Simulation summary

* AgAlSSe (Cc): PBEsol bulk modulus B 66 GPa
* MnP-type zirconium monotelluride: r2SCAN bulk modulus B 91 GPa
* ordered In₀.₄Al₀.₆P₀.₄As₀.₆ (C2, No. 5): PET-OMAD-S (machine-learned potential) bulk modulus B 67 GPa
* RuOs2Pd4 (C2/m): PBEsol bulk modulus B 269 GPa